Calculated properties

1. CdSe4Sn3 in Pm-3m, no. 221: PET-OMAD-S (machine-learned potential) arithmetic mean of the Voigt and Reuss shear moduli 22.12 GPa, aggregate Young's modulus Y (VRH) 58.04 GPa, highest Γ-point phonon frequency of the simulation cell 100.1 1/cm, excess enthalpy over a mechanical mixture of Fm-3m CdSe and Fm-3m SnSe 9.760 meV atom⁻¹, polycrystalline Poisson's ratio ν (Hill average) 0.312, vL (polycrystal) 3.546 km s⁻¹